{"formula": "the reaction Ru(C6H6)(chd)* → Ru(chd)* + C6H6* on Ru(0001) precovered with 7.5 NH per nm²", "case": "1.59 nm² cell, chd: 1,3-cyclohexadiene", "xc": "optB88-vdW//rev-vdW-DF2", "remark": "the same calculation in rev-vdW-DF2 missed its lab check on clean surfaces' barriers; the path may rise further; only an estimate, as no saddle converged", "forward activation barrier from the adsorbed reactant [eV]": 1.38, "apparent activation barrier, referenced to the gas-phase reactant [eV]": 0.33}